First-principles data

crystal  space group  method  result
Ba₆P₃N  R-3, #148  r2SCAN+rVV10  number of 5p electrons per barium atom in filled states 6.0; band center ε_5p − E_VBM of occupied Ba states -12.92 eV; number of 3p electrons per phosphorus atom in filled states 4.8; band center ε_3p − E_VBM of occupied P states -0.83 eV; number of 2p electrons per nitrogen atom in filled states 4.8; band center ε_2p − E_VBM of occupied N states -0.53 eV
C₅H₈N₂O₄S  P2₁/c, #14  r2SCAN+rVV10  number of 2p electrons per nitrogen atom in filled states 3.9; band center ε_2p − E_VBM of occupied N states -5.91 eV; number of 3p electrons per sulfur atom in filled states 1.3; band center ε_3p − E_VBM of occupied S states -6.85 eV
Zr₂Co₃  Cmce, #64  r²SCAN  number of 4d electrons per zirconium atom in filled states 3.1; centroid of the occupied Zr 4d PDOS (EF = 0) -2.31 eV; number of 3d electrons per cobalt atom in filled states 7.8; centroid of the occupied Co 3d PDOS (EF = 0) -2.45 eV
antiperovskite Fe₃SnC  -  r²SCAN  number of 3d electrons per iron atom in filled states 6.7; centroid of the occupied Fe 3d PDOS (EF = 0) -2.98 eV; number of 5s electrons per tin atom in filled states 1.4; centroid of the occupied Sn 5s PDOS (EF = 0) -9.11 eV; number of 5p electrons per tin atom in filled states 3.0; centroid of the occupied Sn 5p PDOS (EF = 0) -4.50 eV
Mo2RhIr  Pmm2  r²SCAN  number of 4d electrons per molybdenum atom in filled states 5.2; centroid of the occupied Mo 4d PDOS (EF = 0) -2.67 eV; number of 4d electrons per rhodium atom in filled states 8.1; centroid of the occupied Rh 4d PDOS (EF = 0) -3.13 eV; number of 5d electrons per iridium atom in filled states 7.8; centroid of the occupied Ir 5d PDOS (EF = 0) -3.47 eV
Mn₃Ni₅  Cmmm, #65  r²SCAN  number of 3d electrons per manganese atom in filled states 5.6; centroid of the occupied Mn 3d PDOS (EF = 0) -3.07 eV; number of 3d electrons per nickel atom in filled states 8.8; centroid of the occupied Ni 3d PDOS (EF = 0) -2.10 eV
Rb₂Pa₂PuTe₆  C2/m, #12  r2SCAN+rVV10  number of 4p electrons per rubidium atom in filled states 6.0; centroid of the occupied Rb 4p PDOS (EF = 0) -12.51 eV; number of 6d electrons per protactinium atom in filled states 2.4; number of 5f electrons per protactinium atom in filled states 1.8; centroid of the occupied Pa 5f PDOS (EF = 0) -1.11 eV; number of 6d electrons per plutonium atom in filled states 1.8
Ba₄CrNb₃O₁₂  Im-3m, #229  r2SCAN+U  number of 5p electrons per barium atom in filled states 5.9; centroid of the occupied Ba 5p PDOS (EF = 0) -13.51 eV; number of 3d electrons per chromium atom in filled states 4.1; centroid of the occupied Cr 3d PDOS (EF = 0) -4.32 eV; number of 4d electrons per niobium atom in filled states 2.8; centroid of the occupied Nb 4d PDOS (EF = 0) -5.65 eV
Hf₅Ga₃S  P6₃/mcm, #193  r²SCAN  number of 5d electrons per hafnium atom in filled states 3.0; centroid of the occupied Hf 5d PDOS (EF = 0) -2.32 eV; number of 4s electrons per gallium atom in filled states 1.1; centroid of the occupied Ga 4s PDOS (EF = 0) -6.72 eV; number of 4p electrons per gallium atom in filled states 2.5; centroid of the occupied Ga 4p PDOS (EF = 0) -2.34 eV
LiMnTiO4  C2/c  r2SCAN+U  number of 3d electrons per manganese atom in filled states 4.9; band center ε_3d − E_VBM of occupied Mn states -3.84 eV; number of 3d electrons per titanium atom in filled states 1.9; band center ε_3d − E_VBM of occupied Ti states -4.51 eV; number of 2p electrons per oxygen atom in filled states 5.0; band center ε_2p − E_VBM of occupied O states -3.66 eV
C₁₄H₁₃BrN₂PdS  P-1, #2  r2SCAN+rVV10  number of 2p electrons per carbon atom in filled states 2.9; band center ε_2p − E_VBM of occupied C states -4.89 eV; number of 3p electrons per sulfur atom in filled states 3.8; band center ε_3p − E_VBM of occupied S states -3.68 eV; number of 4p electrons per bromine atom in filled states 5.5; band center ε_4p − E_VBM of occupied Br states -1.47 eV
La₂MgH₈  Immm, #71  r²SCAN  number of 5d electrons per lanthanum atom in filled states 2.0; band center ε_5d − E_VBM of occupied La states -2.84 eV; number of 4f electrons per lanthanum atom in filled states 0.2; band center ε_4f − E_VBM of occupied La states -1.59 eV; number of 1s electrons per hydrogen atom in filled states 1.2; band center ε_1s − E_VBM of occupied H states -2.68 eV
Sr₂PbSi₃O₉  P-1, #2  r²SCAN  number of 2p electrons per oxygen atom in filled states 5.2; band center ε_2p − E_VBM of occupied O states -2.19 eV
Sr₅Ir₂Zn₅  C2/m, #12  r²SCAN  number of 5d electrons per iridium atom in filled states 8.8; centroid of the occupied Ir 5d PDOS (EF = 0) -2.02 eV; number of 3d electrons per zinc atom in filled states 10; centroid of the occupied Zn 3d PDOS (EF = 0) -7.31 eV
Mg₂Pt₂Sn  Immm, #71  r²SCAN  number of 5d electrons per platinum atom in filled states 9.3; centroid of the occupied Pt 5d PDOS (EF = 0) -3.65 eV; number of 5s electrons per tin atom in filled states 1.6; centroid of the occupied Sn 5s PDOS (EF = 0) -8.16 eV; number of 5p electrons per tin atom in filled states 3.3; centroid of the occupied Sn 5p PDOS (EF = 0) -3.92 eV
Ti₃ZnC  Cmcm, #63  r²SCAN  number of 3d electrons per titanium atom in filled states 2.9; centroid of the occupied Ti 3d PDOS (EF = 0) -1.70 eV; number of 3d electrons per zinc atom in filled states 9.9; centroid of the occupied Zn 3d PDOS (EF = 0) -7.08 eV; number of 2p electrons per carbon atom in filled states 3.4; centroid of the occupied C 2p PDOS (EF = 0) -3.43 eV
Y₆Cu₅  Immm, #71  r²SCAN  number of 4d electrons per yttrium atom in filled states 2.2; centroid of the occupied Y 4d PDOS (EF = 0) -1.83 eV; number of 3d electrons per copper atom in filled states 9.7; centroid of the occupied Cu 3d PDOS (EF = 0) -3.24 eV
CaIn₂Bi  I-4m2, #119  r2SCAN+rVV10  number of 6p electrons per bismuth atom in filled states 3.5; centroid of the occupied Bi 6p PDOS (EF = 0) -2.60 eV
KSnS₃  P-1, #2  r2SCAN+rVV10  number of 3p electrons per potassium atom in filled states 6.0; band center ε_3p − E_VBM of occupied K states -13.22 eV; number of 5s electrons per tin atom in filled states 1.2; band center ε_5s − E_VBM of occupied Sn states -8.09 eV; number of 5p electrons per tin atom in filled states 2.0; number of 3p electrons per sulfur atom in filled states 4.7
Cu₂In₂O₅  Pna2₁, #33  r²SCAN  number of 2p electrons per oxygen atom in filled states 5.0; band center ε_2p − E_VBM of occupied O states -3.55 eV
LiTa₂SbO₈  Cmmm, #65  r²SCAN  number of 2p electrons per oxygen atom in filled states 5.0; band center ε_2p − E_VBM of occupied O states -2.66 eV
Zr3Ni2Ga4  C2/m  r²SCAN  number of 4d electrons per zirconium atom in filled states 3.0; centroid of the occupied Zr 4d PDOS (EF = 0) -2.02 eV; number of 3d electrons per nickel atom in filled states 8.8; centroid of the occupied Ni 3d PDOS (EF = 0) -2.16 eV; number of 4s electrons per gallium atom in filled states 1.1; centroid of the occupied Ga 4s PDOS (EF = 0) -6.87 eV
Al₂Se₂S  C2/m, #12  r2SCAN+rVV10  number of 3p electrons per aluminum atom in filled states 1.7; number of 4p electrons per selenium atom in filled states 4.6; band center ε_4p − E_VBM of occupied Se states -2.11 eV; number of 3p electrons per sulfur atom in filled states 4.7; band center ε_3p − E_VBM of occupied S states -2.98 eV
Gd2RuAl3  P63/mmc  r²SCAN  number of 5d electrons per gadolinium atom in filled states 2.2; centroid of the occupied Gd 5d PDOS (EF = 0) -2.04 eV; number of 4f electrons per gadolinium atom in filled states 7.0; centroid of the occupied Gd 4f PDOS (EF = 0) -5.03 eV; number of 4d electrons per ruthenium atom in filled states 7.4; centroid of the occupied Ru 4d PDOS (EF = 0) -1.95 eV